Calculated properties

cubic TiVFeCo (F-43m, cubic) ((001) plane strained biaxially by -1.6%) was studied in GGA-PBEsol, where its magnetic moment equals 0.42 Bohr magnetons per atom.
orthorhombic Au2Ag6Bi (Immm, orthorhombic) was studied in r²SCAN, where its cell volume per atom equals 18.8 Å³ per atom.
Within r2SCAN+rVV10, Ge2TeSe6 (C2/m) (+1.6% biaxial strain in the (010) plane, other dimensions held) is found to have a density of states within about 0.2 eV of the Fermi energy of 0.134 states/eV per atom, a total energy per atom referenced to zero strain of 2.623 meV/atom and an average in-plane stress (σxx + σyy)/2 (tensile > 0) of 1.137 GPa.
Within HSE, tetragonal MgAg2HfSe4 (I-4, tetragonal) is found to have a cell volume per atom of 27.6 Å³ per atom.
Within GGA-PBEsol, rhombohedral Mo3AsP2 (R32, rhombohedral) (R32 configuration, 58% heteroatomic pairs) is found to have a calculated band gap of 0.00 eV.
rhombohedral CuGaSi2O6 (R3, rhombohedral) ((0001) plane strained biaxially by -1%) was studied in HSE, where its (0001) out-of-plane strain equals 0.660 %.
NbRhAu (I4mm) was studied in r²SCAN, where its calculated band gap equals 0.00 eV.
rhombohedral TiMoS3Se (R3m, rhombohedral) was studied in r2SCAN+D3(BJ), where its elastic tensor component C33 equals 48.41 GPa, its elastic tensor component C44 equals 12.71 GPa and its polycrystalline Poisson's ratio ν (Hill average) equals 0.251.